{"compound": "lanthanum borogermanate stillwellite", "space_group": "P31, #144", "method": "r2SCAN meta-GGA", "largest coupling of a longitudinal thickness vibration [%]": 0.3, "largest longitudinal piezoelectric strain coefficient [pC/N]": 2.2, "largest longitudinal piezoelectric stress coefficient [C/m²]": 0.27, "largest transverse coefficient e31,f of a clamped film [C/m²]": 0.41, "largest longitudinal piezoelectric voltage coefficient [mV m/N]": 21.6, "largest harvesting figure e31,f²/ε [GPa]": 1.7}
{"compound": "NaO3", "space_group": "Imm2", "method": "r2SCAN+U, with HSE06's ε∞", "largest coupling of a longitudinal thickness vibration [%]": 14.9, "largest longitudinal piezoelectric voltage coefficient [mV m/N]": 464.0, "largest harvesting figure e31,f²/ε [GPa]": 6.6, "largest coupling of a shear thickness vibration [%]": 21.0}
{"compound": "wurtzite ZnO", "space_group": "P63mc", "method": "r2SCAN meta-GGA", "largest coupling of a longitudinal thickness vibration [%]": 8.0, "largest longitudinal piezoelectric strain coefficient [pC/N]": 11.9, "largest longitudinal piezoelectric stress coefficient [C/m²]": 1.28, "largest transverse coefficient e31,f of a clamped film [C/m²]": 1.31, "largest longitudinal piezoelectric voltage coefficient [mV m/N]": 109.5, "largest harvesting figure e31,f²/ε [GPa]": 18.4}
{"compound": "Mg3CdS4", "space_group": "P-43m, #215", "method": "r2SCAN+rVV10", "largest coupling of a longitudinal thickness vibration [%]": 2.3, "largest longitudinal piezoelectric strain coefficient [pC/N]": 6.4, "largest longitudinal piezoelectric stress coefficient [C/m²]": 0.38, "largest transverse coefficient e31,f of a clamped film [C/m²]": 0.35, "largest longitudinal piezoelectric voltage coefficient [mV m/N]": 101.1, "largest harvesting figure e31,f²/ε [GPa]": 2.0}
{"compound": "AgCu2PS4", "space_group": "Pmn21", "method": "r2SCAN meta-GGA", "largest coupling of a longitudinal thickness vibration [%]": 0.7, "largest longitudinal piezoelectric strain coefficient [pC/N]": 3.3, "largest longitudinal piezoelectric stress coefficient [C/m²]": 0.29, "largest transverse coefficient e31,f of a clamped film [C/m²]": 0.28, "largest longitudinal piezoelectric voltage coefficient [mV m/N]": 38.7, "largest harvesting figure e31,f²/ε [GPa]": 0.9}
{"compound": "B3 beryllium telluride", "method": "r2SCAN meta-GGA", "largest coupling of a longitudinal thickness vibration [%]": 0.9, "largest longitudinal piezoelectric strain coefficient [pC/N]": 2.8, "largest longitudinal piezoelectric stress coefficient [C/m²]": 0.29, "largest transverse coefficient e31,f of a clamped film [C/m²]": 0.25, "largest longitudinal piezoelectric voltage coefficient [mV m/N]": 37.6, "largest harvesting figure e31,f²/ε [GPa]": 0.9}
{"compound": "Cu2CdSiS4", "space_group": "I-42m", "method": "r2SCAN meta-GGA", "largest coupling of a longitudinal thickness vibration [%]": 0.9, "largest longitudinal piezoelectric strain coefficient [pC/N]": 3.8, "largest longitudinal piezoelectric stress coefficient [C/m²]": 0.32, "largest transverse coefficient e31,f of a clamped film [C/m²]": 0.32, "largest longitudinal piezoelectric voltage coefficient [mV m/N]": 43.8, "largest harvesting figure e31,f²/ε [GPa]": 1.2}
{"compound": "Mn2GaPaO6", "space_group": "R3", "method": "r2SCAN, with HSE06's ε∞", "largest coupling of a longitudinal thickness vibration [%]": 9.8, "largest longitudinal piezoelectric voltage coefficient [mV m/N]": 76.8, "largest harvesting figure e31,f²/ε [GPa]": 3.3, "largest coupling of a shear thickness vibration [%]": 10.9}